Calculated properties

Task: estimate the PET-OMat-S (machine-learned potential) result for tetragonal Cd4HgSe5 [I-4m2, No. 119].
Answer: shear modulus (VRH average) 14.91 GPa, polycrystalline Young's modulus (Hill) 40.15 GPa, stiffness matrix element C11 68.14 GPa, stiffness matrix element C12 24.83 GPa, stiffness matrix element C13 37.88 GPa and stiffness matrix element C33 54.72 GPa

Task: estimate the vdW-DF-C09 result for trigonal ScInSnF6 [P3, No. 143].
Answer: shear modulus (VRH average) 13.81 GPa, polycrystalline Young's modulus (Hill) 35.72 GPa, stiffness matrix element C11 65.64 GPa, stiffness matrix element C12 41.18 GPa and stiffness matrix element C13 15.28 GPa

Q: What does PET-OMAD-S (machine-learned potential) give for tetragonal Y4ScAg5 [P4/mmm, No. 123]?
A: The shear modulus (VRH average) is 27.99 GPa, the polycrystalline Young's modulus (Hill) is 74.23 GPa, the stiffness matrix element C11 is 93.89 GPa, the stiffness matrix element C12 is 59.12 GPa, the stiffness matrix element C13 is 58.78 GPa and the stiffness matrix element C33 is 98.00 GPa.

Q: What does MACE-MPA-0 (machine-learned potential) give for hexagonal MgNi6As3P [P-6m2, No. 187]?
A: The shear modulus (VRH average) is 32.33 GPa, the polycrystalline Young's modulus (Hill) is 89.97 GPa, the stiffness matrix element C11 is 197.3 GPa, the stiffness matrix element C12 is 124.7 GPa, the stiffness matrix element C13 is 107.5 GPa and the stiffness matrix element C33 is 175.8 GPa.

Q: What does SevenNet-0 (machine-learned potential) give for ilmenite-type MgSnO3?
A: The shear modulus (VRH average) is 64.01 GPa, the polycrystalline Young's modulus (Hill) is 166.3 GPa, the stiffness matrix element C11 is 255.3 GPa, the stiffness matrix element C12 is 113.2 GPa, the stiffness matrix element C13 is 81.55 GPa and the stiffness matrix element C33 is 196.9 GPa.

Task: estimate the SevenNet-l3i5 (machine-learned potential) result for rhombohedral La6MoO12 [R-3, No. 148].
Answer: shear modulus (VRH average) 47.91 GPa, polycrystalline Young's modulus (Hill) 126.5 GPa, stiffness matrix element C11 179.6 GPa, stiffness matrix element C12 92.09 GPa, stiffness matrix element C13 80.57 GPa and stiffness matrix element C33 189.6 GPa

Task: estimate the SevenNet-0 (machine-learned potential) result for Ti8AlGa5 [C2/m].
Answer: shear modulus (VRH average) 43.42 GPa, polycrystalline Young's modulus (Hill) 116.0 GPa, highest zone-center phonon frequency of the computed cell 382.9 cm-1, ΔE_mix vs. P6/mmm Ti4Al3 and P6/mmm Ti4Ga3 -5.634 meV/atom, VRH Poisson's ratio 0.336 and polycrystalline P-wave velocity 5.675 km s⁻¹

Task: estimate the PET-MAD-S 1.6 (machine-learned potential) result for In3GaAs2Sb2 [Fmm2].
Answer: shear modulus (VRH average) 24.91 GPa, polycrystalline Young's modulus (Hill) 64.09 GPa, highest zone-center phonon frequency of the computed cell 219.6 cm-1, ΔE_mix vs. P-4m2 Ga2AsSb and P-4m2 In2AsSb 7.754 meV/atom, VRH Poisson's ratio 0.287 and empirical Vickers hardness estimate 3.761 GPa